First-principles data

When F-43m SiC(110) on F-43m BP(110) is calculated with r2SCAN+rVV10 with HSE06 band edges (remark: this method missed its lab check), the ΔEc (film relative to the substrate) is -1.39 eV. When the I-42d CuInTe2(110)/I-42d CuGaTe2(110) heterointerface is calculated with r2SCAN+rVV10 with dielectric-dependent hybrid r2SCAN band edges (remark: this method missed its lab check), the ΔEc (film relative to the substrate) is -0.37 eV. When the Fm-3m MgO(100)/P63mc AlN(10-10) heterointerface is calculated with r2SCAN+rVV10 with dielectric-dependent hybrid r2SCAN band edges (remark: this method missed its lab check), the ΔEc (film relative to the substrate) is 0.26 eV. Experiment gives the interface of AlN with MgO a conduction band offset of 1.5 eV (MgO's edge is the higher, film, XPS). When the Fd-3m Si(110)/F-43m GaP(110) heterointerface is calculated with r2SCAN+rVV10 with HSE06 band edges (remark: this method missed its lab check), the ΔEc (film relative to the substrate) is -0.74 eV. Experiment gives the interface of Si with GaP a conduction band offset of 0.33 eV (in size, (110) face, amorphous or crystalline Si on GaP(110), photoemission). We ran r2SCAN+rVV10 with HSE06 band edges on the F-43m AlAs(110)/F-43m BeTe(110) heterointerface (remark: this method missed its lab check) and found that its ΔEc (film relative to the substrate) is -0.65 eV. We ran r2SCAN+rVV10 with HSE06 band edges on Fm-3m KCl(100) on Fd-3m Si(100) (remark: this method missed its lab check) and found that its ΔEc (film relative to the substrate) is 1.93 eV. When the F-43m InP(110)/F-43m CdS(110) heterointerface is calculated with r2SCAN+rVV10 with HSE06 band edges (remark: this method missed its lab check), the ΔEc (film relative to the substrate) is 0.16 eV. Measurements on the interface of InP with CdS find a conduction band offset of 0.3 eV (in size, (100) face, crystalline CdS on InP(100), photoemission). When the F-43m ZnTe(110)/I-42d CuAlTe2(110) heterointerface is calculated with r2SCAN+rVV10 with HSE06 band edges (remark: this method missed its lab check), the ΔEc (film relative to the substrate) is -0.24 eV. When the F-43m ZnSe(100)/F-43m GaP(100) heterointerface, coincidence cell 2 is calculated with r2SCAN+rVV10 (remark: this method missed its lab check), the ΔEc (film relative to the substrate) is -0.04 eV. When F-43m BP(110) on F-43m GaN(110) is calculated with r2SCAN+rVV10 with HSE06 band edges (remark: this method missed its lab check), the ΔEc (film relative to the substrate) is 0.96 eV. We ran HSE06 on the F-43m AlAs(110)/F-43m GaAs(110) heterointerface (remark: this method missed its lab check) and found that its ΔEc (film relative to the substrate) is 0.09 eV. Experiment gives the interface of GaAs with AlAs a conduction band offset of 0.29 eV (AlAs's edge is the higher, 300 K). When the Fm-3m LiF(100)/Fd-3m Ge(100) heterointerface is calculated with HSE06 (remark: this method missed its lab check), the ΔEc (film relative to the substrate) is 5.62 eV. When the Fd-3m C(110)/F-43m BN(110) heterointerface is calculated with r2SCAN+rVV10 with HSE06 band edges (remark: this method missed its lab check), the ΔEc (film relative to the substrate) is 1.18 eV. We ran r2SCAN+rVV10 on the F-43m GaAs(100)/F-43m ZnSe(100) heterointerface, coincidence cell 2 (remark: this method missed its lab check) and found that its ΔEc (film relative to the substrate) is -0.41 eV. In experiments on the interface of ZnSe with GaAs, the conduction band offset is 0.26 eV (in size, (001) face, ZnSe on GaAs(001), Zn-rich interface, photoemission). When the F-43m ZnTe(110)/F-43m InAs(110) heterointerface is calculated with r2SCAN+rVV10 with dielectric-dependent hybrid r2SCAN band edges (remark: this method missed its lab check), the ΔEc (film relative to the substrate) is 1.76 eV. When the F-43m InAs(110)/F-43m CdS(110) heterointerface is calculated with r2SCAN+rVV10 with dielectric-dependent hybrid r2SCAN band edges (remark: this method missed its lab check), the ΔEc (film relative to the substrate) is -0.66 eV.